Calculations on the reaction Si-Si + HF → Si-F + H-Si of one molecule with one Si-Si bond in amorphous Si<sub>40</sub>O<sub>70</sub> cell representing SiOₓ at x = 1.75 (at one 2.29 Å bond picked for a low transition state, with the attacked Si bonded to 3 O and 1 Si, and the leaving Si to 3 O and 1 Si at angles of 100°, 109° and 120° to the bond, in the product) with r²SCAN+rVV10 (remark: the glass is a bond-switching model) yield a distance from the attacked Si to the leaving Si of 3.59 Å, a distance from the attacked Si to the molecule's F of 1.59 Å, a distance from the molecule's F to the transferred H of 4.06 Å and a distance from the leaving Si to the transferred H of 1.44 Å.
With r²SCAN+rVV10, we obtain for the reaction Si-Si + H2O → Si-OH + H-Si of one molecule with one Si-Si bond in amorphous SiOₓ with x = 1.5 (modelled as Si44O66) (at one 2.42 Å bond picked for a low transition state and for a low product, with the attacked Si bonded to 2 O and 2 Si, and the leaving Si to 2 O and 2 Si at angles of 102°, 111° and 117° to the bond, with the molecule beside it, before it reacts) (remark: the glass is a bond-switching model) a distance from the attacked Si to the leaving Si of 2.40 Å, a distance from the attacked Si to the molecule's O of 2.83 Å, a distance from the molecule's O to the transferred H of 0.97 Å and a distance from the leaving Si to the transferred H of 3.21 Å.
Calculations on the reaction Si-Si + HF → Si-F + H-Si of one molecule with one Si-Si bond in Si<sub>52</sub>N<sub>56</sub>H<sub>16</sub> model of Si-rich a-SiN:H with 13% hydrogen content (at one 2.34 Å bond picked as typical, with the attacked Si bonded to 3 N and 1 Si, and the leaving Si to 3 N and 1 Si at angles of 94°, 101° and 129° to the bond, in the product) with r²SCAN+rVV10 (remark: the glass is a bond-switching model; other bonds change too) yield a distance from the attacked Si to the leaving Si of 2.92 Å, a distance from the attacked Si to the molecule's F of 1.81 Å, a distance from the molecule's F to the transferred H of 2.37 Å and a distance from the leaving Si to the transferred H of 1.49 Å.
With r²SCAN+rVV10, we obtain for the reaction Si-Si + H2 → Si-H + H-Si of one molecule with one Si-Si bond in hydrogenated amorphous silicon-carbon alloy (a-SiC:H) with 42 at.% H (model composition Si<sub>40</sub>C<sub>44</sub>H<sub>60</sub>) (at one 2.41 Å bond picked as typical, with the attacked Si bonded to 3 C and 1 Si, and the leaving Si to 3 C and 1 Si at angles of 100°, 104° and 118° to the bond, in the product) (remark: the glass is a bond-switching model) a distance from the attacked Si to the leaving Si of 3.34 Å, a distance from the attacked Si to the molecule's attacking H of 1.49 Å, a distance from the molecule's attacking H to the transferred H of 3.57 Å and a distance from the leaving Si to the transferred H of 1.51 Å.
With r²SCAN+rVV10, we obtain for the reaction Si-Si + NH3 → Si-NH2 + H-Si of one molecule with one Si-Si bond in silicon (amorphous, hydrogenated, 10 at.% H, cell formula H<sub>12</sub>Si<sub>108</sub>) (at one 2.45 Å bond picked for a low product, with the attacked Si bonded to 1 H and 3 Si, and the leaving Si to 4 Si at angles of 109°, 119° and 122° to the bond, in the product) (remark: a learned potential made the glass) a distance from the attacked Si to the leaving Si of 4.02 Å, a distance from the attacked Si to the molecule's N of 1.73 Å, a distance from the molecule's N to the transferred H of 4.34 Å and a distance from the leaving Si to the transferred H of 1.49 Å.